Mg3NiIn3Ge2 (P-62m), (10-10) surface, 12.5 Å film by HSE06 => work function Φ 3.89 eV
Bi2CuO4 (P4/ncc), Se substituting for O, 1 in 16 by r2SCAN+D4 (remark: not the ground state) => total spin magnetic moment of the cell 4 Bohr magnetons, maximum local spin moment 0.633 Bohr magnetons